According to r²SCAN, defect-free O site near the all-amorphous interface of SiO2 on InGaZnO4 (2.2 Å into the amorphous InGaZnO4 from interface 1, total charge +1, reaction: O-H → H on another O, sought towards the channel's middle) (remark: one path at one site in one model; not checked against measurements) has a forward activation energy of 0.41 eV.